| compound | space group | case | theory | remark | result |
|---|---|---|---|---|---|
| CaGaScZn | F-43m, no. 216 | (110) facet, 9.7 Å film | r2SCAN+SOC | - | calculated band gap 0.00 eV |
| Al2AuTi | P4/mmm, no. 123 | - | rev-vdW-DF2 | - | density of states within about 0.4 eV of the Fermi level 0.481 states/eV per atom |
| Ni2PdSn4 | P1 | - | HSE06 hybrid DFT | - | calculated band gap 0.00 eV |
| AsCaFePRh | C2, no. 5 | - | DFT (PBEsol) | - | volume 15.8 Å³ per atom |
| MgS3TeZn3 | P3m1, no. 156 | Va(Te)^{0} defect (next to 4 Zn), 48-atom cell | DFT (PBEsol) | - | calculated gap between filled and empty levels 0.060 eV |
| Ge | P43212, no. 96 | Re(Ge) defect (site 1 of 2), 1 in 48 | WC | - | net spin moment of the cell 0.957 μB; largest spin moment on one atom 0.692 μB |
| α-B3NdO6 | - | - | HSE06 hybrid DFT | - | net magnetic moment 0.30 μB per atom |
| NTiV | P3m1, no. 156 | (11-20) facet, 5.8 Å film | DFT (PBEsol) | - | work function 3.39 eV |
| AuCu6Sn5 | P-6m2, no. 187 | Pt(Cu) defect (site 1 of 3), 1 in 18 | HSE06 hybrid DFT | - | density of states within about 0.4 eV of the Fermi level 0.287 states/eV per atom |
| Au6BiSn3 | Cmc21, no. 36 | - | r2SCAN meta-GGA | - | volume 23.0 Å³ per atom |
| GeLi2Se4Zn | Pc, no. 7 | S(Se) defect (site 3 of 4), 1 in 16 | HSE06 hybrid DFT | - | lattice constant a 6.585 Å; lattice constant b 6.872 Å; lattice constant c 10.54 Å; mean distance from the doped site to its 4 nearest neighbours 2.377 Å; change in volume per atom -0.993 % |
| MgPb3S3Se | P1, no. 1 | Va(Pb)^{0} defect (site 1 of 3), 32-atom cell | r2SCAN+rVV10 | - | calculated widest gap near the Fermi level 1.216 eV; calculated gap between filled and empty levels 0.000 eV |
| Ba2In | Pnma | (010) surface, 11.7 Å film | r2SCAN meta-GGA | - | surface energy 0.45 J/m² |
| CaIrRuSi2 | I-4m2, no. 119 | (100) facet, 4.1 Å film | r2SCAN meta-GGA | - | mean distance to the nearest neighbour 2.455 Å; distance between the film's outermost nuclei 2.284 Å; shortest distance between two atoms 2.298 Å |
| AgLaOSe | P4/nmm, no. 129 | (101) facet, 11.2 Å film | HISS+SOC | - | electron affinity 1.40 eV |
| Ga2S4Sr | Cccm, no. 66 | Sb(S) defect (site 1 of 2), 1 in 32 | r2SCAN+D3(BJ)-ATM | - | net spin moment of the cell 1 μB; largest spin moment on one atom 0.333 μB |
| Ag4Cu3 | I4mm, no. 107 | (100) facet, 5.6 Å film | HSE06 hybrid DFT | doubtful: the cells may differ in a second way, such as a distortion that only some of them made, so their differences needn't come from the stated change | work function 4.32 eV |
| MgPd4ScSn2 | R-3m, no. 166 | - | DFT (PBEsol) | - | density of states within about 0.4 eV of the Fermi level 0.423 states/eV per atom |
| HgMgSe2 | P21/m, no. 11 | Hg(i)^{0} defect, 32-atom cell | r2SCAN meta-GGA | - | largest shift of a host atom 1.337 Å |
| ZrTiSn | P31m | neutral Ti vacancy, 27-atom cell, from the pure elements | PET-OMat-S (machine-learned potential) | - | formation energy 1.51 eV |
| LaNiO3 | R-3c, no. 167 | - | LDA+U | - | density of states within about 0.4 eV of the Fermi level 0.260 states/eV per atom |
| Mo3S4Se4Ta | - | Te(S) defect (site 2 of 4) in a sheet, 1 in 12 | r2SCAN+SOC | - | density of states within about 0.4 eV of the Fermi level 0.313 states/eV per atom |
| GaSrZn | Imm2, no. 44 | (010) facet, 11.3 Å film | DFT (PBEsol) | - | calculated band gap 0.00 eV |
| Fe2Ni2PdPt | P4/mmm, no. 123 | - | DFT (PBEsol) | - | bulk modulus 219 GPa |